{"formula": "hexagonal LaPtAs", "sg": "P6_3/mmc, no. 194", "xc": "r²SCAN", "electron occupation of the 4s subshell per arsenic atom": 1.5, "centroid of the occupied As 4s PDOS (EF = 0) [eV]": -11.76, "electron occupation of the 4p subshell per arsenic atom": 3.7, "centroid of the occupied As 4p PDOS (EF = 0) [eV]": -3.69}
{"formula": "BaNiPdO4", "sg": "Imma", "xc": "r²SCAN+U", "electron occupation of the 5p subshell per barium atom": 5.7, "centre of gravity of the occupied Ba 5p states with respect to the top of the valence band [eV]": -11.16, "electron occupation of the 3d subshell per nickel atom": 8.2, "centre of gravity of the occupied Ni 3d states with respect to the top of the valence band [eV]": -3.32, "electron occupation of the 4d subshell per palladium atom": 7.9, "centre of gravity of the occupied Pd 4d states with respect to the top of the valence band [eV]": -4.13}